Ba₂CuO₂Cl (R3̄m) / derived from HSE06, and from the study of self-trapping (r2SCAN+rVV10, with the carrier's self-interaction removed), with any spin-orbit correction / computed bandgap with any SOC correction, minus the depth of the hole polaron level 2.81 eV
Si(CN₂)₂ (Pn3̄m) / derived from HSE06, and from the study of self-trapping (r2SCAN, with the carrier's self-interaction removed), with any spin-orbit correction / computed bandgap with any SOC correction, minus the depth of the hole polaron level 4.89 eV
BaIBr (Pnma) / derived from HSE06, and from the study of self-trapping (r2SCAN+rVV10, with the carrier's self-interaction removed), with any spin-orbit correction / computed bandgap with any SOC correction, minus the depth of the hole polaron level 2.72 eV
RbAgO (I4/mmm) / derived from HSE06, and from the study of self-trapping (r2SCAN, with the carrier's self-interaction removed), with any spin-orbit correction / computed bandgap with any SOC correction, minus the depth of the hole polaron level 2.32 eV
PrVO4 (I41/amd) / derived from HSE06, and from the study of self-trapping (r2SCAN+rVV10, with the carrier's self-interaction removed), with any spin-orbit correction (remark: 4f levels left out) / computed bandgap with any SOC correction, minus the depth of the hole polaron level 3.65 eV
SrSiN₂ (P2₁/c) / derived from HSE06, and from the study of self-trapping (r2SCAN, with the carrier's self-interaction removed), with any spin-orbit correction / computed bandgap with any SOC correction, minus the depth of the hole polaron level 3.40 eV
In2S3 (I41/amd) / derived from HSE06, and from the study of self-trapping (r2SCAN, with the carrier's self-interaction removed), with any spin-orbit correction / computed bandgap with any SOC correction, minus the depth of the hole polaron level 0.85 eV
Sr3CaTi4O12 (C2) / derived from HSE06, and from the study of self-trapping (r2SCAN, with the carrier's self-interaction removed), with any spin-orbit correction / computed bandgap with any SOC correction, minus the depth of the hole polaron level 2.39 eV
Nd2(C4H4O4)2(C2O4)·2H2O (P-1) / derived from HSE06, and from the study of self-trapping (r2SCAN+rVV10, with the carrier's self-interaction removed), with any spin-orbit correction (remark: 4f levels left out) / computed bandgap with any SOC correction, minus the depth of the hole polaron level 2.36 eV
Zn(N₃)₂ (P2₁/c) / derived from HSE06, and from the study of self-trapping (r2SCAN+rVV10, with the carrier's self-interaction removed), with any spin-orbit correction / computed bandgap with any SOC correction, minus the depth of the hole polaron level 2.71 eV
Ba₂OTe (P4/nmm) / derived from HSE06, and from the study of self-trapping (r2SCAN+rVV10, with the carrier's self-interaction removed), with any spin-orbit correction / computed bandgap with any SOC correction, minus the depth of the hole polaron level 1.62 eV
Ti₃GeO₈ (P2/m) / derived from HSE06, and from the study of self-trapping (r2SCAN, with the carrier's self-interaction removed), with any spin-orbit correction / computed bandgap with any SOC correction, minus the depth of the hole polaron level 2.29 eV
K₂CuCl₃ (Pnma) / derived from HSE06, and from the study of self-trapping (r2SCAN, with the carrier's self-interaction removed), with any spin-orbit correction / computed bandgap with any SOC correction, minus the depth of the hole polaron level 2.66 eV
β-Rb₂C₂O₄ / derived from HSE06, and from the study of self-trapping (r2SCAN+rVV10, with the carrier's self-interaction removed), with any spin-orbit correction / computed bandgap with any SOC correction, minus the depth of the hole polaron level 1.50 eV
AgMg₂GaS₄ (Pmn2₁) / derived from HSE06, and from the study of self-trapping (r2SCAN, with the carrier's self-interaction removed), with any spin-orbit correction / computed bandgap with any SOC correction, minus the depth of the hole polaron level 2.94 eV
SrTa₂O₆ (Pnma) / derived from HSE06, and from the study of self-trapping (r2SCAN, with the carrier's self-interaction removed), with any spin-orbit correction / computed bandgap with any SOC correction, minus the depth of the hole polaron level 2.68 eV
SrPrScO₄ (P2₁2₁2₁) / derived from HSE06, and from the study of self-trapping (r2SCAN, with the carrier's self-interaction removed), with any spin-orbit correction (remark: 4f levels left out) / computed bandgap with any SOC correction, minus the depth of the hole polaron level 3.96 eV
Mg2GaSbN4 (Pmn21) / derived from HSE06, and from the study of self-trapping (r2SCAN, with the carrier's self-interaction removed), with any spin-orbit correction / computed bandgap with any SOC correction, minus the depth of the hole polaron level 2.11 eV
CuMg₂InS₄ (Pmn2₁) / derived from HSE06, and from the study of self-trapping (r2SCAN, with the carrier's self-interaction removed), with any spin-orbit correction / computed bandgap with any SOC correction, minus the depth of the hole polaron level 2.27 eV
Bi2WO6 (Aea2) / derived from HSE06, and from the study of self-trapping (r2SCAN, with the carrier's self-interaction removed), with any spin-orbit correction / computed bandgap with any SOC correction, minus the depth of the hole polaron level 2.43 eV
Zr₃SnO₇ (P2₁) / derived from HSE06, and from the study of self-trapping (r2SCAN, with the carrier's self-interaction removed), with any spin-orbit correction / computed bandgap with any SOC correction, minus the depth of the hole polaron level 2.01 eV
Mg₂NF (I4₁/amd) / derived from HSE06, and from the study of self-trapping (r2SCAN, with the carrier's self-interaction removed), with any spin-orbit correction / computed bandgap with any SOC correction, minus the depth of the hole polaron level 2.36 eV
orthorhombic CaSnO₃ / derived from HSE06, and from the study of self-trapping (r2SCAN, with the carrier's self-interaction removed), with any spin-orbit correction / computed bandgap with any SOC correction, minus the depth of the hole polaron level 2.51 eV
Ga₄Al₂O₉ (P3̄c1) / derived from HSE06, and from the study of self-trapping (r2SCAN, with the carrier's self-interaction removed), with any spin-orbit correction / computed bandgap with any SOC correction, minus the depth of the hole polaron level 3.50 eV